Calculated properties

At the r2SCAN level, Cd3 Hg2 S4 Te1 (#160) ((10-10) in-plane biaxial strain of +0.75%) shows an atomic volume of 27.6 Å³/atom. According to rev-vdW-DF2, ordered In0.75Ga0.25Se (#156) (under uniaxial strain of -2.4% in the [11-20] direction) has an atomic volume of 28.3 Å³/atom.